{"formula": "Ta (tantalum metal)", "sg": "Im-3m, No. 229", "case": "N at a vacancy trap site", "xc": "r2SCAN+rVV10 on rescaled r2SCAN geometries", "remark": "not checked against measurements", "common logarithm of the vacancy content per matrix atom that puts half of the N in N–vacancy complexes at 100 °C": -5.4, "common logarithm of the vacancy content per matrix atom that puts half of the N in N–vacancy complexes at 400 °C": -3.4, "common logarithm of the vacancy content per matrix atom that puts half of the N in N–vacancy complexes at 800 °C": -2.5}
{"formula": "CoSi (cobalt monosilicide)", "sg": "P2_13, No. 198", "case": "V_Co–N complex", "xc": "PBEsol on rescaled r2SCAN geometries", "remark": "not checked against measurements", "common logarithm of the vacancy content per matrix atom that puts half of the N in N–vacancy complexes at 100 °C": -11.8, "common logarithm of the vacancy content per matrix atom that puts half of the N in N–vacancy complexes at 400 °C": -6.7, "common logarithm of the vacancy content per matrix atom that puts half of the N in N–vacancy complexes at 800 °C": -4.4}